Simulation summary

c-silicon, Se_Si–Au_Si, charge +2, spin 1/2, about Cs symmetry, nucleus: Si with 3 Si at 2.32 to 2.35 Å and 1 Au at 2.41 Å, with the most spin by DD-PBE0 on HSE06 geometries (remark: the isotropic part lacks core polarization) => A_iso(²⁹Si) -55.4 MHz, b(²⁹Si) (A∥ = a + 2b) -26.9 MHz